DFT results

Task: estimate the r2SCAN result for Sr₃HfNb₂O₉ in Cmmm.
Answer: calculated Eg 0.00 eV

Q: What does PBE+D3(BJ) give for a neutral Se-site vacancy (next to 3 V) in VNbSe₄ in P6̄m2 (relative to the pure elements, supercell of 24 atoms)?
A: The ΔEf is 2.06 eV.

Task: estimate the PBE result for As incorporated on the O sublattice (site 1 of 2) in ScAlO₃ perovskite in Pnma (doped with 8.33% arsenic).
Answer: average bond length at the dopant site (4 nearest neighbors) 2.689 Å and ΔV_atom/V_atom 25.07 %

Q: What does PBEsol give for a neutral Sb-site vacancy (site 3 of 6) in GaAl₅Sb₆ in Pm (24 atoms/cell)?
A: The mean outward relaxation of the nearest neighbours around the defect is -0.254 Å and the maximum displacement of a host atom from its unrelaxed position is 0.806 Å.

Q: What does PBEsol give for the (001) surface of W in Pm-3n (3.1 Å film)?
A: The surface energy γ is 3.66 J/m^2.
Experiment gives W (bcc, Im-3m) a mean surface energy of 2.8 J/m².

Q: What does PBEsol+D3(BJ) give for the (110) surface of zinc-blende GaN in F-43m (6.3 Å film) (remark: doubtful: it includes the strain energy of another functional's geometry)?
A: The surface energy γ is 2.46 J/m^2.

Task: estimate the PBE result for ordered In₀.₅Al₀.₅ScO₃ in Cm.
Answer: volume 12.8 Å³ per atom

Task: estimate the PBE result for a Mg substitutional in face-centered cubic Cu (1-in-27 replacement) (remark: doubtful: the k-mesh, or the interpolation on it, may be too coarse).
Answer: a-axis lattice constant 3.662 Å and ΔV_atom/V_atom 1.536 %